Substitutional S on the Cl site (S<sub>Cl</sub>) in a sheet of CoO<sub>8</sub>Cl<sub>2</sub> (1 out of 6) was studied in DFT-r2SCAN, where its a-axis length equals 4.804 angstrom, its thickness between the outermost atoms equals 6.285 angstrom, its ⟨d⟩ from the doped site to its 4 NNs equals 1.479 angstrom and its areal strain based on area per atom equals 0.131 %.
A (100)-oriented surface of AlTaY in P4/nmm (6.1 Å thick film) was studied in vdW-DF, where its theoretical E<sub>g</sub> equals 0.00 eV.